Compound, Space group, System, Theory, Remark, Formation energy E_f [eV]
In₃GeO₆, No. 36, "neutral antisite Ge on the In sublattice (5-fold site), 40-atom cell, from the pure elements", DFT (PBEsol), -, 0.48
TaPt3Se8, P-3m1, "neutral Pt-on-Se antisite (site 1 of 4), 36-atom cell, from the pure elements", r2SCAN+D3(BJ)-ATM, -, 1.73
Al₂Ru₃Nb, No. 123, "neutral vacant Nb site, 24-atom cell, from the pure elements", r2SCAN+SOC, doubtful, 4.38
In₄CdMgO₈, No. 12, "neutral vacant O site (next to 1 Cd, 2 In and 1 Mg), 28-atom cell, from the pure elements", vdW-DF-cx, doubtful: it includes the strain energy of another functional's geometry, 3.40
AlInS₂, No. 140, "neutral vacant S site, 32-atom cell, from the pure elements", MACE-MPA-0 (machine-learned potential), -, 3.12
Mo₂Ti₂N₃, No. 139, "neutral vacant N site (next to 4 Mo and 2 Ti), 35-atom cell, from the pure elements", r2SCAN meta-GGA, -, 2.44
Cd₃MgSe₄, No. 156, "neutral vacant Cd site (site 2 of 3), 32-atom cell, from the pure elements", LAK, doubtful: it includes the strain energy of another functional's geometry, 3.95
Zr5BSn3, P63/mcm, "neutral Sn vacancy, 36-atom cell, from the pure elements", r2SCAN+SOC, -, 3.68
CuCs₃F₆, No. 2, "neutral vacant Cs site (8-fold site), 30-atom cell, from the pure elements", r2SCAN meta-GGA, -, 5.64
BiSc₄S₂, No. 11, "neutral antisite Bi on the Sc sublattice (4-fold site), 28-atom cell, from the pure elements", r2SCAN meta-GGA, -, 3.48
Mn₂ZrLiSe₆, No. 164, "neutral antisite Zr on the Se sublattice (next to 3 Li and 3 Mn), 30-atom cell, from the pure elements", HSE06 hybrid DFT, doubtful: it includes the strain energy of another functional's geometry, 1.82
Al₄PAs₃, No. 31, "neutral vacant As site (site 3 of 3), 32-atom cell, from the pure elements", DFT (PBEsol), -, 3.73
Ti₆N₅, No. 12, "neutral N interstitial, 33-atom cell, N-rich", PET-OMat-S (machine-learned potential), -, -2.48
Ga8P3As5, P2, "neutral P vacancy (site 2 of 2), 32-atom cell, from the pure elements", DFT (PBEsol), -, 3.26
Mg2TiSn, P4/mmm, "neutral Ti-on-Mg antisite, 32-atom cell, from the pure elements", r2SCAN meta-GGA, -, -0.06
Cs2PbCl2At2, I4/mmm, "neutral Pb vacancy, 35-atom cell, from the pure elements", DFT (PBEsol), doubtful, 3.24